1. rhombohedral SrIn2CdCl6 in R3: HSE electron effective mass m* 0.79 mₑ
2. hexagonal V2CO in P63/mmc, +1.2% shear strain between [0001] and [1-100]: GGA-PBEsol electronic DOS in a window of about ±0.2 eV centered on the Fermi energy 0.616 states/eV per atom, strain energy per atom 0.399 meV atom⁻¹, τ_shear 1.164 GPa
3. cubic Rh4Co4Hg4Al3Ga in P-43m, at 1.5 GPa: GGA-PBEsol electron spin polarization in an energy window around E_F -16.94 %, highest spin moment of any atom 0.223 Bohr magnetons
4. tetragonal PrAgAl3 in I4mm, +1.5% biaxial strain in the (100) plane: GGA-PBEsol (remark: doubtful) mean in-plane stress σ_∥ (positive = tensile) 1.990 GPa
5. tetragonal Ag2TcFCl5 in I4mm: TASK electronic DOS in a window of about ±0.2 eV centered on the Fermi energy 0.943 states/eV per atom
6. tetragonal Mg2Sc2Ti in I4/mmm: PET-OMAD-S (machine-learned potential) (remark: doubtful: it relaxed to a cell whose proportions differ from the given one's by over 8%) G_Hill 24.60 GPa, E_Hill 63.33 GPa, elastic tensor component C11 98.05 GPa, elastic tensor component C12 7.39 GPa, elastic tensor component C13 41.95 GPa, elastic tensor component C33 68.17 GPa
7. trigonal Na2BeGeP2 in P3m1, on the lattice of Na2BeGeAs2: HSE theoretical lowest direct bandgap 1.879 eV
8. hcp Co in P63/mmc: DFT-LDA (remark: doubtful) average v_F 3.627 10⁵ m/s